Simulation summary

Calculations on AlN (space group Fm3̄m, cubic) (+2.4% biaxial strain in the (001) plane, other dimensions held) with SCAN+rVV10 yield an elastic strain energy of 17.13 meV/atom and a ⟨σ_∥⟩ (tension positive) of 13.72 GPa. Calculations on K2NiF4-type Rb2ZnF4 (space group I4/mmm) with HSE12 yield a calculated band gap of 7.42 eV. Calculations on LiBiOSe (space group P4/nmm) with rVV10 yield a single-crystal elastic constant C13 of 37.64 GPa, a single-crystal elastic constant C33 of 83.48 GPa, a single-crystal elastic constant C44 of 25.45 GPa, an isotropic Poisson ratio (VRH) of 0.286, a v_L (polycrystal) of 3.866 km s⁻¹ and a v_t (polycrystal) of 2.115 km s⁻¹. Calculations on ordered Mg₀.₅Zn₀.₅Te (space group Pmc2₁, orthorhombic) (+1.2% biaxial strain in the (100) plane) with OFR2 yield an atomic volume of 30.7 Å³/atom. Calculations on Mo₃Ru₂Cu (space group P4/mmm, tetragonal) with LDA (remark: doubtful: it includes the strain energy of another functional's geometry) yield a ΔH_f of 0.16 eV per atom. With r2SCAN, we obtain for MgSeO4 (space group I-4) (+0.75% biaxial strain in the (001) plane) a static k value of 3.6. Calculations on B₃PAsSb (space group P3m1, trigonal) (-2.25% biaxial strain in the (0001) plane, other dimensions held) with PBEsol yield an elastic strain energy of 16.82 meV/atom and a ⟨σ_∥⟩ (tension positive) of -8.740 GPa. With HSE06+D3(BJ), we obtain for ordered Hf₀.₅Zr₀.₅S₂ (space group C2/m, monoclinic) (-1.5% uniaxial strain along [010]) a calculated band gap of 1.58 eV.